First-principles data

crystal; space group; case; method; remark; EA [eV]
(100) AgO4I surface; #121; slab thickness = 5.2 Å; RPBE; -; 5.57
(010) Mg2ZnSi3N6 surface; #8; slab thickness = 9.2 Å; r²SCAN; -; 3.07
BiSbTe3; R3m; sheet, 3 layers; HSE; doubtful; 4.29
(11-20) Sn2GeSi surface; #160; film thickness: 8.5 Å, termination: H; r²SCAN; -; 3.69